DFT results

[DFT (PBEsol)] Au2GaSn2 (Cmc21), (010) surface, 6.5 Å film: density of states within about 0.2 eV of the Fermi level = 0.283 states/eV per atom
[BEEF-vdW] TaNi3 intermetallic, (0001) slab, around 13 angstroms thick, outermost nickel swapped out for iron: density of states within about 0.2 eV of the Fermi level = 0.714 states/eV per atom, spin polarisation near the Fermi level = -41.29 %, largest spin moment on one atom = 1.799 μB
[hybrid DFT (HSE06)] In2Te (C2/m), (001) surface, 18.5 Å film: density of states within about 0.2 eV of the Fermi level = 0.277 states/eV per atom
[DFT (r2SCAN)] blue gold (AuIn2): density of states within about 0.2 eV of the Fermi level = 0.334 states/eV per atom, mean Fermi velocity = 11.99 10⁵ m/s
[hybrid DFT (HSE06)] NbW2Mo4 (Fmmm), (100) surface, 4.7 Å film: density of states within about 0.2 eV of the Fermi level = 0.625 states/eV per atom
[hybrid DFT (HSE06)] La5FeAg2 (Pbam), (010) surface, 6.1 Å film (remark: doubtful): density of states within about 0.2 eV of the Fermi level = 0.800 states/eV per atom
[hybrid DFT (HSE06)] LaPdCuSn2 (P21/m): density of states within about 0.2 eV of the Fermi level = 0.353 states/eV per atom
[r2SCAN+SOC] hafnium platinum silicide Hf2PtSi2 (No. 127), (100) surface, 12.6 Å thick: density of states within about 0.2 eV of the Fermi level = 0.380 states/eV per atom
[hybrid DFT (HSE06)] TaW3, (010) film, about 9 Å thick ({110} on the underlying cubic axes): density of states within about 0.2 eV of the Fermi level = 0.544 states/eV per atom
[DFT (PBEsol)] vanadium gold sulfide V2AuS4 (No. 44), (110) surface, 15.3 Å thick: density of states within about 0.2 eV of the Fermi level = 0.344 states/eV per atom
[DFT-LDA] CrB (Cmcm), (100) surface, 5.8 Å film: density of states within about 0.2 eV of the Fermi level = 0.980 states/eV per atom
[DFT (r2SCAN)] BaMgAg intermetallic (No. 62), (001) surface, 13.5 Å thick: density of states within about 0.2 eV of the Fermi level = 0.726 states/eV per atom